Calculated properties

Compound; Space group; Case; Functional; Remark; Result
beta-Ga2O3; C2/m, No. 12; substitutional iridium impurity at the gallium site, oct. Ga site, uncharged, defect conc. 1E20/cm³; r²SCAN + T-matrix and Boltzmann transport; "this method missed its lab check; the longest shear waves are probably too slow"; mean phonon scattering rate at 1 THz due solely to defect-induced IFC changes 0.10 ns⁻¹
initially bare rutile SnO2(110), after adsorbing 1.6 H per nm²; -; 1.29 nm² cell; r²SCAN+rVV10; "electrons probably enter the slab's conduction band, so it's sensitive to the cell and method; sensitive to the slab's thickness"; ΔV_vac relative to the unmodified surface, referenced to the bulk-like potential in the slab interior -1.50 eV
amorphous ternary oxide containing indium and gallium in a mole ratio of 1 to 1; -; "O atom (neighbours Ga at 1.86 Å (which has 3 O), In at 2.13 Å (6 O), In at 2.17 Å (6 O); 2.97 Å from the defect) at an O vacancy holding one H (charge 0; as H on metal; the missing O was bonded to 2 In and 1 Ga; nearest metals Ga at 2.0 Å, In at 2.0 Å, In at 2.1 Å, In at 3.7 Å and Ga at 3.7 Å)"; HSE06 on r²SCAN geometries; "a learned potential made the glass; it may ionize in a larger cell; this form is never the stable one in HSE06"; "local s spin magnetization inside the PAW sphere 0.008 electrons; p component of the local spin magnetization in the PAW sphere 0.036 electrons"
amorphous Hf0.5Zr0.5O2 on amorphous SiO2; -; "Hf atom (bonded to 6 O at 1.98 to 2.17 Å; 4.1 Å from the defect's centre; 3.3 Å into the amorphous Hf0.5Zr0.5O2 from the interface) at interstitial H (charge +2; spin moment 1 μB; 5.0 Å into the amorphous Hf0.5Zr0.5O2 from the interface) in a stack"; r²SCAN ΔSCF on HSE06 geometries; "atoms' shifts narrowly missed their lab check; one small model of the interface; the mean of any spin-split line; the frozen core made Hf's shifts 21% too large in test molecules"; Hf 4f binding energy shift relative to the average inside the defect-free amorphous Hf0.5Zr0.5O2 -0.01 eV
Si(111):H with one H per top Si; -; "etch step (*Si)2Si(OH)2 + OH(g) → (*Si)Si(OH)3 + *Si• (OH• breaking the Si-Si back bond; once the site has reacted with 1 H2O), 1.15 nm^2 surface supercell"; RPBE//r²SCAN+rVV10; "not checked against measurements; its electronic state is in doubt"; reaction energy from the separated reactants to the product, at the best site found -2.54 eV
CuAu-I ordered In0.5Ga0.5As; -; pair made of a substitutional sulfur impurity at the arsenic site and a substitutional zinc impurity at the gallium site, In/Ga ordered on alternating (001) planes (real alloy mostly random), charge state 0, Cs symmetry; RPBE at r²SCAN's lattice; -; S–Ga bond length at the defect (64-site supercell, single k-point) 2.463 Å
clean a-Al2O3 slab; -; "surface Al atom (bonded to 5 O; 2.4 Å below the adsorbate-free surface's top heavy atom) beside intact adsorbed ZnEt2, adsorbate coverage of 0.90 per nm²"; r²SCAN on r²SCAN+rVV10 geometries; "one small patch, and a learned potential made the glass; at best metastable, as a reacted form is lower; a bond of the surface opens"; "initial-state Bader charge of Al (no core hole) 2.50 e; atoms-in-molecules (AIM) charge on Al with the core vacancy present and its charge counted 2.92 e"
a-SiO2 terminated by OH at an areal density of 4.1 nm⁻²; -; "band of the bend of OH bonded to Si (mixed with the Si-O stretch of OH bonded to Si; the lower in wavenumber of 2 such; 2 modes per cell) at the reacting site after the step O-H* + SiMe3Cl → O-SiMe3* + HCl, supercell cross-section 1.5 nm²"; DFT (PBEsol); "not checked against measurements; one small patch, and a learned potential made the glass; the product may have lower forms"; IR intensity per cell with the field normal to the surface 77 km/mol
the reaction Al(CH3CH(CH2)CH3)3F* → Al(CH3CH(CH2)CH3)2F* + CH3CH(CH2)CH3* on Al-terminated D023-ZrAl3(110); -; -; optB88-vdW//rev-vdW-DF2; the same calculation in rev-vdW-DF2 missed its lab check; E_a from the adsorbed reactant 0.66 eV
bare bixbyite In2O3(111); -; "surface In atom (bonded to 5 O, and to O of the adsorbate; 1.1 Å below the adsorbate-free surface's top heavy atom) beside intact adsorbed MoO2Cl2, coverage 0.56 per nm²"; r²SCAN ΔSCF on r²SCAN+rVV10 geometries; "its lab check passed, but had no case like this; at best metastable, as a reacted form is lower"; "XPS chemical shift of In 3d5/2 from the substrate component 0.53 eV; In 3d5/2 CLS in the initial-state approximation, relative to the substrate peak 0.47 eV; final-state term of ΔE_B(In 3d5/2) relative to the substrate peak 0.06 eV"
reaction Ti(CH3)2(NH3)Cp2* → Ti(CH3)2Cp2* + NH3* on N/Ti-terminated TiN(100); -; -; RPBE//rev-vdW-DF2; this method puts whole depositions too far uphill; Δ_rE for separately adsorbed species -0.98 eV
substitutional chlorine impurity (Cl_O) in amorphous InGaZnO4 prepared by melt quenching at 3 K/ps; -; O site, original bond lengths 1.84 Å (Ga), 2.06 Å (In), 2.12 Å (In); HISS; "a learned potential made the glass; not checked against measurements; one site in one model"; Fermi level, counted upwards from the conduction band minimum, at which the ion takes two electrons and parts into a neutral O vacancy and a distant ion (charge +1) 0.01 eV
intermediate species in the vapor-phase ligand exchange of MoO2Cl2 with BBr3 producing MoO2BrCl and BBr2Cl; -; total spin 0, having both the existing and the new bonds; ωB97X-D3(BJ); -; "B–Cl distance (bond formed in the reaction) 1.90 Å; bond order (Mayer) of the B–Cl bond formed on going from reactants to products 0.86"
amorphous Al2O3 between Mo(110) electrodes with 6.2 more O per nm²; -; "La on Al's site (2.4 Å into the amorphous Al2O3 from the electrode's outer plane; nearest its centre are La at 0.0 Å, O at 2.2 Å and O at 2.3 Å) in a stack"; PBEsol on r²SCAN geometries; "atoms' shifts narrowly missed their lab check; one small model of the interface; the stack has a lower, rebuilt form"; "defect-induced Al 2p BE shift without final-state effects (mean of 2 atoms 3.1 Å from the defect center) -0.29 eV; O 1s ΔBE due to the defect (initial state, single atom, r = 3.2 Å from the defect centre) 0.09 eV; Mo 3d ΔBE due to the defect (initial state, single atom, r = 3.3 Å from the defect centre) -0.12 eV; defect-induced Al 2p BE shift without final-state effects (mean of 2 atoms 3.4 Å from the defect center) 0.01 eV; initial-state Mo 3d core-electron binding energy shift (ΔCEBE) induced by the defect on one atom lying 3.4 Å from its centre, the lower in value of 2 classes at that radius -0.15 eV; defect-induced initial-state Mo 3d binding-energy shift for one atom 3.4 Å from the defect center (higher-valued of 2 site types at that distance) 0.08 eV"
m-HfO2; -; pair made of a substitutional yttrium impurity at the hafnium site and a hydrogen interstitial defect, total magnetization (μB): 1 for q = +1, 0 for q = 0; hybrid DFT (HSE06); the host itself traps this carrier about as well; "(+/0) level relative to the valence band maximum 0.29 eV; (+/0) level's depth below the conduction band minimum 5.43 eV"
wz-AlN:Mg,Ge with 12.5% Mg and 12.5% Ge as percentages of all cation sites; -; σ = 0, Al36Mg6Ge6N48 SQS (one configuration), homogeneous P reversal, wurtzite → h-BN-like → inverted wurtzite; HSE06 on r²SCAN+rVV10 geometries; not checked against measurements; polarization reversal barrier 234.9 meV per formula unit
oxygen vacancy with 2 incorporated hydrogen atoms near the interface of amorphous La2O3 on amorphous SiO2; -; a-La2O3 side of interface 1, d = 0.5 Å; hybrid DFT (HSE06); "one site in one model; a nearby site is lower; a lower state of another sort isn't counted; includes a wider rearrangement of the stack; a lower structure may be missing; the passivant doesn't stay bonded at the defect; an unsure charge correction; not checked against measurements"; BE (positive if bound) vs. 2 separate interstitial H 3.5 Å into a-SiO2, E_F set at the a-La2O3 VBM 0.92 eV
gaseous GeH(NMe2); -; name: (dimethylamido)hydridogermanium; binary-encounter-Bethe (BEB) theory on Hartree-Fock orbitals with an ωB97M-V threshold; this method missed its lab check; peak electron-impact TICS 11.8 Å²
Ru; P63/mmc, No. 194; cleavage along a (0001) plane doped with Cu at Ru sites, copper sheet concentration 5.26/nm², equivalent to 1 in every 3 primitive planar cells, neutral supercell, split at an interlayer distance of 2.13 Å; RPBE on rescaled r²SCAN geometries; not checked against measurements; "change in unrelaxed cleavage energy per Cu atom with respect to the pristine crystal -0.92 eV; critical stress σ_c for rigid cleavage, estimated at the r²SCAN peak-stress opening 30.8 GPa; relative shift of the maximum traction from the pure-crystal value, estimated at the opening of maximum traction in r2SCAN -11.6 %"
surface reaction CNH2* → CNH* + H* over θ-CuAl2(101) (Al/Cu termination); -; -; rev-vdW-DF2; not checked against measurements; Δ_rE for separately adsorbed species -0.12 eV
SiFI3/HfSi(210) (Si termination, lattice parameters b < c < a); -; -; detailed balance with unit sticking on rev-vdW-DF2; "this method missed its lab check on binding energies; an adsorbate has partly split; some starts fell apart, so it may be short-lived"; "log10 k_des(200 °C) in s⁻¹ -12.1; log10 k_des(300 °C) in s⁻¹ -7.2; log10 k_des(400 °C) in s⁻¹ -3.8"
tetragonal TiSrO3; -; substitutional manganese impurity at the titanium site, -2 charge state, S = 5/2, near-Ci symmetry; PBEsol on HSE06 geometries; some of the distortion may be the host's own; "sum of Mn atomic spin populations 4.18 electrons; sum of O atomic spin populations 0.36 electrons; sum of Sr atomic spin populations 0.01 electrons; sum of Ti atomic spin populations 0.45 electrons"
TiSi2; Cmcm; free-standing 1.58 nm thick (010) film, 11 atomic layers, both faces Si-terminated and cut 1.99 Å above the next Ti layer, 300 K, current along [100]; PBEsol on rescaled r²SCAN geometries; not checked against measurements; "conductance per unit width in the ballistic limit (Fermi energy shifted by -0.2 eV) 13.0 G₀/nm; conductance per unit width in the ballistic limit (Fermi energy shifted by -0.1 eV) 11.8 G₀/nm; conductance per unit width in the ballistic limit (Fermi energy shifted by +0.1 eV) 9.84 G₀/nm; conductance per unit width in the ballistic limit (Fermi energy shifted by +0.2 eV) 9.78 G₀/nm"
amorphous Al2O3 between TiN(001) electrodes; -; "N atom (bonded to 6 Ti at 2.10 to 2.12 Å; 3.0 Å from the defect's centre; 2.1 Å into the electrode from the electrode's other outer plane) at O on N's site (4.2 Å into the electrode from the electrode's outer plane) in a stack"; LAK ΔSCF on r²SCAN geometries; "atoms' shifts narrowly missed their lab check; one small model of the interface; the stack has a lower, rebuilt form"; ΔE_B(N 1s) relative to the same atom in the defect-free system 0.10 eV